Simulation summary

Formula	Case	Functional	Remark	net spin magnetic moment in charge state 0 [Bohr magnetons]
near-interface Ge2O≡Ge• center with added H in Al2O3/Ge(001)	0.2 Å into the Ge from interface 2, the lower (001) face of Ge against Al2O3	HSE06	one site in one model	0.00